When monoclinic Li2VOF4 (space group Cc) is calculated with r2SCAN+U shifted to the HSE06 gap, the RI (long-wavelength limit) is 1.62, the electronic dielectric constant is 2.61, the real part of the complex refractive index at 589 nm is 1.64, the Δn(λ → ∞) is 0.295, the 589 nm birefringence is 0.327 and the Abbe number V_d is 34.